Calculated properties

formula & space group & system & method & remark & result \\
\hline
the reaction Al(CH3)Cl* → Al(CH3)* + Cl* on Al/Sc-terminated Al3Sc(111) & - & - & r2SCAN+rVV10//rev-vdW-DF2 & this method puts whole depositions too far uphill & reaction energy (each species adsorbed separately) -0.02 eV \\
gas-phase reaction AsH2(tBu) + HF → AsH2F + isobutane & - & - & ωB97M(2)//PBE0-D3(BJ) & - & reaction enthalpy at 298 K -14.5 kJ/mol \\
clean Si(100)-p(2×2) with buckled dimers & - & band of the antisymmetric C-H stretch of CH3 bonded to C (mixed with the antisymmetric C-H stretch of CH3 bonded to N; 8 modes per cell) at the reacting site after the step Hf(NEtMe)4 → Hf(NEtMe)3* + NEtMe*, 1.2 nm² cell & PBEsol & the product may have lower forms & mean length of the stretching bonds 1.104 Å \\
the gas-phase reaction BMe2(OH) → BMe2 + OH & - & - & PBE0-D3(BJ) & not checked against measurements & bond dissociation enthalpy at 298 K 604.7 kJ/mol; reaction entropy at 298 K and 1 bar 163 J/(mol K) \\
HCl-mediated Ga–O bond scission in the Ga$_2$O$_3$ model cluster GaF$_2$(H$_2$O)-OGa(OH)$_2$(H$_2$O) in water & - & 3 further explicit waters, etchant at 1 mol/L, its parts already together, a path on which the metal first binds the new group & ωB97M-V/SMD//B3LYP-D4 & this method missed its lab check; the metal has fewer neighbors than in many solids, so may react far more easily than its film; the metal may hold too few waters; ωB97M-V's barriers on metals are below measured ones; forms with a further bridge, which can be much lower, were left out & Gibbs energy barrier at 25 °C (largest rise from the reactants or any minimum reached first) 42.0 kJ/mol; log10 of the Eyring rate per bond in s⁻¹ (25 °C, 1 mol/L of preassociated etchant) 5.4 \\
the gas-phase reaction VBr2 → VBr + Br & - & - & a collision-limit estimate on CCSD(T)//PBE0-D3(BJ) & not checked against measurements; the program warned about an electronic state; a large T1 diagnostic & log10 of an upper bound on the high-pressure rate constant in s⁻¹ (200 °C) -28.5; log10 of an upper bound on the high-pressure rate constant in s⁻¹ (300 °C) -20.6; log10 of an upper bound on the high-pressure rate constant in s⁻¹ (400 °C) -15.1 \\
gaseous Si(nPr)(OMe)2⁺ & - & singlet, cation of: dimethoxo(propyl)silicon & ωB97X-D3(BJ) & - & Si-C distance (center to ligand) 1.828 Å; Si-O distance (center to ligand) 1.568 Å; smallest C-Si-O angle 118 degrees; largest C-Si-O angle 126 degrees; O-Si-O angle 117 degrees \\
am-HfO$_2$ with a surface F concentration of 6.7 at./nm² & - & intact adsorbed pyridine, coverage 0.84 per nm² & r2SCAN on r2SCAN+rVV10 geometries & one small patch, and a learned potential made the glass; the surface is metastable, as it has a lower form & shift of the vacuum level by the adsorbate (relative to the adsorbate-free surface) -0.68 eV \\
complex formation equilibrium [In(H$_2$O)$_6$]³⁺ + C$_4$H$_4$O$_6$²⁻ ⇄ [In(C$_4$H$_4$O$_6$)(H$_2$O)$_4$]⁺ + 2 H$_2$O in aqueous medium & - & ligand, in any protonation state: L-tartrate & r2SCAN-D4/SMD//B3LYP-D4 with no outer waters & the same calculation in ωB97M-V/SMD missed its lab check; the method's mean absolute error on like measurements is 8.8 log units & log10 of the binding constant at 25 °C 15.4 \\
Q³ α-cristobalite SiO$_2$(101) surface (4.9 SiOH nm⁻²) & - & band of the Hf-Cl stretch of Cl bonded to Hf (one mode per cell) at the reacting site after the step Hf-O-H* + HfCl4 → Hf-O-HfCl3* + HCl (earlier: HfCl4 binds at O-H and loses Cl as HCl, then H2O replaces the grafted group's Cl with OH, releasing HCl (three times)), 1.6 nm² cell & r2SCAN+rVV10 & the product may have lower forms & mean length of the stretching bonds 2.389 Å; Cartesian force constant between the bond's two atoms (along the bond) 10.2 eV/Å² \\
(0001) surface of β-Si$_3$N$_4$ terminated by NH$_2$ (6.0 nm⁻²) and NH (6.0 nm⁻²) & - & etch step (*N)2(*NH)Si(OCH3) + HF(g) → (*N)2SiF(OCH3)···*NH2 (HF adding across the Si-N back bond (to *NH)), 1.50 nm² cell & transition-state theory on rev-vdW-DF2//r2SCAN+rVV10 & r2SCAN+rVV10 missed its lab check on barriers & log10 of the rate of crossing the barrier in s⁻¹ (from the gas at 1 Torr, per free site, 250 °C) -4.3; log10 of the rate of crossing the barrier in s⁻¹ (from the gas at 1 Torr, per free site, 600 °C) -1.7; log10 of the rate constant of crossing the barrier in s⁻¹ (from the adsorbed state, 25 °C) -10.9; log10 of the rate constant of crossing the barrier in s⁻¹ (from the adsorbed state, 250 °C) -0.9; log10 of the rate constant of crossing the barrier in s⁻¹ (from the adsorbed state, 600 °C) 4.4 \\
atomic Cl adsorbed on bare anatase TiO2(001) & - & coverage 0.78 per nm² & HSE06-D3//r2SCAN+rVV10 & not checked against measurements; the real surface's reconstruction is left out; a bond of the surface opens & adsorption energy (negative if bound) -1.81 eV; adsorption energy (against half a free Cl2 molecule) -0.50 eV \\
gaseous Se(vinyl)⁺ & - & singlet, rearranged, cation of: vinylselenium & PBE0-D3(BJ)//ωB97X-D3(BJ) & a ground state's spin is unsure & electronic energy of the triplet relative to the singlet 0.12 eV \\
normal-density amorphous SiO$_2$ prepared by bond switching with a single Ca interstitial & - & charge +2, mean over cells & r2SCAN+rVV10 on r2SCAN geometries & not checked against measurements; the glass is a bond-switching model & barrier to migrate 10 Å from its lowest site 1.07 eV \\
an intermediate of the gas-phase oxidative addition MoCp(CO)(NO) + CH4 → MoH(CH3)Cp(CO)(NO) & - & singlet, with both the old and the new bonds & ωB97X-D3(BJ) & - & C-H distance (bond that the reaction breaks) 1.13 Å; C-H Mayer bond order (bond that the reaction breaks) 0.84; Mo-C distance (bond that the reaction forms) 2.64 Å; Mo-C Mayer bond order (bond that the reaction forms) 0.24; Mo-H distance (bond that the reaction forms) 2.00 Å; Mo-H Mayer bond order (bond that the reaction forms) 0.16 \\
freestanding (101)-oriented tetragonal Hf$_{0.5}$Zr$_{0.5}$O$_2$ (P42/nmc) thin film with a thickness of 6 cation layers & - & indexed on a 3.6 × 3.6 × 5.2 Å cell, Hf and Zr in alternate planes, bare, doped with 1 Sr for Hf and 1 O vacancy per 45 Å² cell, dopants in the middle layers & r2SCAN+rVV10 & not checked against measurements; the doped film is only metastable & mean effective coordination number of Sr 6.9; mean bond length of Sr 2.390 Å; mean Bader charge of Sr 1.58 e; shortest distance from Sr to O vacancy 2.36 Å; mean change in the bond vectors far from the dopants 0.16 Å \\
I atom transfer from adsorbed SiBr$_2$I$_2$ to the Si-terminated Mo$_3$Si(110) surface, leaving SiBr$_2$I* & - & - & rev-vdW-DF2 & the barrier may be too low, as DFT didn't follow the whole path; the saddle is mainly another motion than the bond's breaking & Si-I distance in the transition state (breaking bond) 3.63 Å; magnitude of the transition state's imaginary frequency (rigid slab) 12 cm-1; net Bader charge on the adsorbate in the transition state -0.67 e; zero-point correction to the forward barrier 0.00 eV \\
IrH(PF$_3$)$_3$(ads) → IrH(PF$_3$)$_2$(ads) + PF$_3$(ads) on Ir(111) & - & - & RPBE//rev-vdW-DF2 & the saddle is mainly another motion than the bond's breaking & activation barrier from the adsorbed reactant 0.04 eV \\
gas-phase reaction BCl3 + H2O → BCl2(OH) + HCl & - & - & ωB97M(2)//PBE0-D3(BJ) & not checked against measurements; the barrier from the reactants' complex may be much higher & activation enthalpy at 298 K (one step, from separated reactants) 44.1 kJ/mol \\
gaseous BH(NMe2) & - & name: (dimethylamido)hydridoboron & ωB97M-V//ωB97X-D3(BJ) & - & B 2p share of the orbital emptied by vertical ionization 65 %; B 2s share of the orbital emptied by vertical ionization 18 %; H 1s share of the orbital emptied by vertical ionization 5 %; share of the orbital emptied by vertical ionization that lies outside the free atoms' occupied shells 6 %; root-mean-square radius of the orbital emptied by vertical ionization 1.4 Å \\
zinc blende Al0.67Sc0.33N with Ca on 18.8% of the cation sites and compensating vacancies on 6.25% of the N sites & - & stress-free, one quasi-random Al23Sc16Ca9N45 cell & PBEsol & not checked against measurements & lattice constant a 4.678 Å \\
substitutional Ag on the Pt site in freestanding 1T-PtSe$_2$ monolayer & - & - & r2SCAN+rVV10 & a lower bound, as the guest's own compounds aren't counted; not checked against measurements & formation energy when neutral (Pt-rich, with Ag from fcc Ag) 2.41 eV; formation energy when neutral (Se-rich, with Ag from fcc Ag) 1.35 eV \\
rutile cell of 8 TiO$_2$ formula units with 2 Ti replaced with Al and 1 O atom removed & - & lowest arrangement found, (110) film clamped to the lattice of SnO2, space group P1 & r2SCAN+rVV10 & not checked against measurements & effective coordination number of Ti 4.4; largest displacement of Ti from its ideal site 0.45 Å; largest displacement of O from its ideal site 0.36 Å \\
zinc-blende gallium monoarsenide & No. 216 & point defect Sr$_\text{Ga}$, in the growth that favours it most, with chemical potentials relative to the elements of -2.41 eV for Sr and -0.72 eV for Ga & r2SCAN with HSE06 band edges & not converged with the cell's size; not checked against measurements & formation energy with Fermi level at valence band top (charge +1) 2.95 eV; formation energy with Fermi level at valence band top (charge -1) 3.46 eV; formation energy with Fermi level in mid gap 2.79 eV \\
gallium zinc oxide (amorphous, 1 Ga per 1 Zn) & - & metal with the most spin at interstitial H (charge 0; with a neutral H atom or a hole on O) & LAK on r2SCAN geometries & a learned potential made the glass; the isotropic part lacks core polarization; such forms are almost never the stable ones; some sites aren't minima in HSE06; some sites ionize in HSE06 & isotropic ⁶⁷Zn hyperfine coupling (mean over 8 sites where that is Zn) -26.0 MHz; isotropic ⁶⁷Zn hyperfine coupling (lowest of 8 sites where that is Zn) -57.0 MHz; isotropic ⁶⁷Zn hyperfine coupling (highest of 8 sites where that is Zn) 29.0 MHz; scatter (1σ) of the isotropic ⁶⁷Zn hyperfine coupling (over 8 sites where that is Zn) 28 MHz \\
the reaction cyclo[C(CH(CH2)2)CCHC(CH3)(O)CCH]* + O* → cyclo[C(CH(CH)(CH2))CCHC(CH3)(O)CCH]* + OH* on Ru(10-15) & - & - & harmonic transition-state theory on optB88-vdW//rev-vdW-DF2 & the same calculation in rev-vdW-DF2 missed its lab check on barriers & log10 of the forward rate constant in s⁻¹ (200 °C, per site at unit coverages) -2.2; log10 of the forward rate constant in s⁻¹ (300 °C, per site at unit coverages) 0.5; log10 of the forward rate constant in s⁻¹ (400 °C, per site at unit coverages) 2.4; log10 of the backward rate constant in s⁻¹ (300 °C, per site at unit coverages) 0.5 \\
germanium (Ge) & No. 227 & under a constant hydrostatic pressure of 8 GPa, in tension along [111], other stresses relaxed, stress and strain counted from the hydrostatic state & RPBE & not checked against measurements & ideal tensile strength (first peak of the true stress) 17.4 GPa; engineering tensile strain at the peak stress 20 % \\
Si0.5Ge0.5(100)-(2×1), with one Cl on each dimer atom, after replacing 3.3 Cl per nm² by F & - & removal of one surface atom as SiF(g), 1.23 nm² cell & r2SCAN+rVV10 & not checked against measurements; an upper bound; one random arrangement of the alloy & removal energy (at the easiest site found, with any ligands taken from the surface) 5.37 eV \\
bare Rh(111) & - & C atom (bonded to 2 H and O, and to Rh of the surface) of intact adsorbed HCHO, coverage 1.01 per nm² & PBEsol ΔSCF on r2SCAN+rVV10 geometries & - & core-level C 1s binding energy (from the Fermi level, calibrated to one measured line) 284.45 eV \\
amorphous InGaZnO4 (cooled at 3 K/ps) & - & Ga atom (bonded to 4 O; 2.54 Å from the defect) at interstitial H (charge -1; as a hydroxyl; nearest metals Zn at 2.4 Å, Ga at 2.5 Å, In at 2.6 Å, In at 2.7 Å and Zn at 3.0 Å) & HSE06 on r2SCAN geometries & such values missed their lab check; a learned potential made the glass; it may ionize in a larger cell; metals trap two of the electrons, and in HSE06 such forms are almost never as stable as charge +1; includes a lasting rearrangement of the glass & quadrupole coupling C_Q of ⁷¹Ga 20.6 MHz \\
clean TiN (100) facet & - & reaction RuO4 → RuO3* + O* at a full inhibitor layer of HCOOH (bound by HCOOH → CHO2* + ½ H2; 5.6 per nm²), less one molecule per cell,, 1.78 nm² cell, gas at 10 Pa & transition-state theory on optB88-vdW//r2SCAN+rVV10 & not checked against measurements; the product can fall back, so it assumes a further step that takes 1 s; with estimated vibrations & log10 of the net rate per site in s⁻¹, ignoring competing reactions (150 °C) -4.5; log10 of the net rate per site in s⁻¹, ignoring competing reactions (250 °C) -3.5; log10 of the net rate per site in s⁻¹, ignoring competing reactions (350 °C) -2.8 \\
AlH(CH$_3$)$_2$Br* -> AlH(CH$_3$)$_2$* + Br* on γ-TiAl(110) with Al termination & - & - & rev-vdW-DF2 & the barrier may be far too high, as the path may not begin at the reactant's lowest pose; an earlier saddle may be higher & Al-Br distance in the transition state (breaking bond) 3.27 Å; magnitude of the transition state's imaginary frequency (rigid slab) 8 cm-1; net Bader charge on the adsorbate in the transition state -1.27 e; zero-point correction to the forward barrier 0.02 eV \\